| Crystal | Space group | System | Method | Result |
|---|---|---|---|---|
| YTi2B2 | I4/mmm | on the lattice of LaTi2B2 | DFT (r2SCAN) | mean nearest-neighbour (NN) spacing 2.494 Å; mean Y-site bond distance (CN = 16) 3.294 Å |
| trigonal I3 Pt1 | P321 | - | DFT (r2SCAN) | mean nearest-neighbour (NN) spacing 2.733 Å; lattice constant a 7.027 Å; c-axis length 9.796 Å; mean I-site bond distance (CN = 2) 2.760 Å |
| ScHI2 | R3m | +4.5% shear strain between [1-100] and [0001] | HSE06+D3 | mean nearest-neighbour (NN) spacing 2.575 Å; smallest first-neighbour distance of iodine 2.962 Å; maximum first-shell bond length around iodine 2.970 Å |
| hexagonal B4 C4 La1 | P-6m2 | +2.4% biaxial strain in the (0001) plane, other dimensions held | DFT (r2SCAN) | mean nearest-neighbour (NN) spacing 1.721 Å; smallest first-neighbour distance of carbon 1.568 Å; maximum first-shell bond length around carbon 1.605 Å |
| tetragonal Al1 Ge3 Ni4 Y2 | P-4m2 | +3% uniaxial strain along [100], other dimensions held | DFT (r2SCAN) | mean nearest-neighbour (NN) spacing 2.513 Å; smallest first-neighbour distance of yttrium 3.089 Å; maximum first-shell bond length around yttrium 3.251 Å |
| orthorhombic Co1 Ru1 | Pmma | on the lattice of RuIr | DFT (r2SCAN) | mean nearest-neighbour (NN) spacing 2.595 Å; mean Co-site bond distance (CN = 12) 2.700 Å |
| rhombohedral Mg7 S5 Se2 | R-3m | -2.4% biaxial strain in the (0001) plane, other dimensions held | hybrid DFT (HSE06) | mean nearest-neighbour (NN) spacing 2.580 Å; smallest first-neighbour distance of selenium 2.643 Å; maximum first-shell bond length around selenium 2.643 Å |
| rhombohedral Al1 C1 Ti2 | R3m | on the lattice of Ti2GaC | DFT (r2SCAN) | mean nearest-neighbour (NN) spacing 2.283 Å; mean Al-site bond distance (CN = 13) 2.986 Å |
| hexagonal Br3 Rb1 Zr1 | P6₃/mmc | on the lattice of RbTiBr3 | DFT (PBEsol) | mean nearest-neighbour (NN) spacing 2.902 Å; mean Zr-site bond distance (CN = 8) 2.780 Å |
| Ti₂GaC MAX phase | - | +3% biaxial strain in the (11-20) plane, other dimensions held | DFT (r2SCAN) | mean nearest-neighbour (NN) spacing 2.321 Å; smallest first-neighbour distance of carbon 2.125 Å; maximum first-shell bond length around carbon 2.157 Å |
| rhombohedral Al4 As7 B3 | R3m | on the lattice of Ga4B3As7 | DFT (r2SCAN) | mean nearest-neighbour (NN) spacing 2.214 Å; mean Al-site bond distance (CN = 4) 2.381 Å |
| hexagonal Nb1 Pd6 Ta1 | P-6m2 | +2% biaxial strain in the (11-20) plane, other dimensions held | DFT (r2SCAN) | mean nearest-neighbour (NN) spacing 2.743 Å; smallest first-neighbour distance of palladium 2.730 Å; maximum first-shell bond length around palladium 2.875 Å |
| trigonal B2 Ca1 F2 O3 | P31m | on the lattice of SrB2O3F2 | hybrid DFT (HSE06) | mean nearest-neighbour (NN) spacing 1.574 Å; mean Ca-site bond distance (CN = 9) 2.660 Å |
| CsRbNiC2 | P-6m2 | on the lattice of CsRbPtC2 | hybrid DFT (HSE06) | mean nearest-neighbour (NN) spacing 2.209 Å; mean Ni-site bond distance (CN = 2) 1.970 Å |
| orthorhombic Fe6 Mo1 Ti5 | Immm | +3.6% uniaxial strain along [100], other dimensions held | DFT (PBEsol) | mean nearest-neighbour (NN) spacing 2.520 Å; smallest first-neighbour distance of iron 2.516 Å; maximum first-shell bond length around iron 2.597 Å |
| orthorhombic Cu9 Ni1 Pt2 | Cmmm | +4.5% biaxial strain in the (001) plane, other dimensions held | DFT (r2SCAN) | mean nearest-neighbour (NN) spacing 2.612 Å; smallest first-neighbour distance of copper 2.576 Å; maximum first-shell bond length around copper 2.790 Å |
| monoclinic Ag2 Br4 K1 Rb5 | C2/m | -2.25% uniaxial strain along [100], other dimensions held | hybrid DFT (HSE06) | mean nearest-neighbour (NN) spacing 3.448 Å; smallest first-neighbour distance of rubidium 3.442 Å; maximum first-shell bond length around rubidium 3.642 Å |
| Ta3V3N10 | Amm2 | +1% biaxial strain in the (001) plane, other dimensions held | DFT (r2SCAN) | mean nearest-neighbour (NN) spacing 1.909 Å; smallest first-neighbour distance of tantalum 2.003 Å; maximum first-shell bond length around tantalum 2.162 Å |
| orthorhombic B1 In3 P4 | Amm2 | on the lattice of Ga3BP4 | hybrid DFT (HSE06) | mean nearest-neighbour (NN) spacing 2.148 Å; mean In-site bond distance (CN = 4) 2.379 Å |
| NaZrPO5 | C2/c | +3.6% biaxial strain in the (001) plane, other dimensions held | DFT (r2SCAN) | mean nearest-neighbour (NN) spacing 1.754 Å; smallest first-neighbour distance of phosphorus 1.548 Å; maximum first-shell bond length around phosphorus 1.553 Å |
| trigonal Er1 O8 Rb3 V2 | P-3m1 | on the lattice of K3ErV2O8 | DFT (PBEsol) | mean nearest-neighbour (NN) spacing 1.953 Å; Rb-site bond distance averaged over the first neighbor shell 2.901 Å |
| Mn4NiC2As | P-6m2 | +1.6% biaxial strain in the (11-20) plane, other dimensions held | DFT (PBEsol) | mean nearest-neighbour (NN) spacing 2.104 Å; smallest first-neighbour distance of carbon 1.947 Å; maximum first-shell bond length around carbon 1.997 Å |
| tetragonal Pb1 Se5 Sn4 | I4/m | on the lattice of PbSn4S5 | DFT (PBEsol) | mean nearest-neighbour (NN) spacing 2.868 Å; mean Se-site bond distance (CN = 6) 2.891 Å |
| trigonal Mo3 Nb1 Se7 Te1 | P3m1 | +2% biaxial strain in the (0001) plane, other dimensions held | r2SCAN+D3(BJ) | mean nearest-neighbour (NN) spacing 2.577 Å; smallest first-neighbour distance of tellurium 2.716 Å; maximum first-shell bond length around tellurium 2.716 Å |
| Zr6In2N | P4/mmm | +1% uniaxial strain along [110], other dimensions held | DFT (r2SCAN) | mean nearest-neighbour (NN) spacing 2.670 Å; smallest first-neighbour distance of zirconium 2.257 Å; maximum first-shell bond length around zirconium 3.208 Å |
| orthorhombic Cr2 Pt1 Rh1 | Cmmm | on the lattice of V2RhPt | DFT (r2SCAN) | mean nearest-neighbour (NN) spacing 2.682 Å; mean Cr-site bond distance (CN = 12) 2.688 Å |
| trigonal Cd1 Mg1 Se2 | P3m1 | +3.6% shear strain between [11-20] and [1-100] | DFT (r2SCAN) | mean nearest-neighbour (NN) spacing 2.597 Å; smallest first-neighbour distance of magnesium 2.574 Å; maximum first-shell bond length around magnesium 2.600 Å |
| hexagonal S9 Sb2 Si3 | P6₃/m | +2% biaxial strain in the (0001) plane, other dimensions held | r2SCAN+D3(BJ) | mean nearest-neighbour (NN) spacing 2.173 Å; smallest first-neighbour distance of antimony 2.484 Å; maximum first-shell bond length around antimony 2.484 Å |
| monoclinic Ge1 Sc6 Se4 Sn1 | C2/m | on the lattice of Sc6SnGeS4 | DFT (r2SCAN) | mean nearest-neighbour (NN) spacing 2.663 Å; mean Se-site bond distance (CN = 6) 2.685 Å |
| CrCo2Ge | Fm-3m | -4.5% biaxial strain in the (110) plane, other dimensions held | DFT (PBEsol) | mean nearest-neighbour (NN) spacing 2.339 Å; smallest first-neighbour distance of cobalt 2.338 Å; maximum first-shell bond length around cobalt 2.415 Å |
| Pt6Ag2Zn | Fmmm | +3.6% biaxial strain in the (001) plane, other dimensions held | DFT (r2SCAN) | mean nearest-neighbour (NN) spacing 2.815 Å; smallest first-neighbour distance of silver 2.843 Å; maximum first-shell bond length around silver 2.918 Å |
| cubic Mn2 Ru1 Sn1 | F-43m | spins up-up-down-down | DFT (PBEsol) | mean nearest-neighbour (NN) spacing 2.670 Å |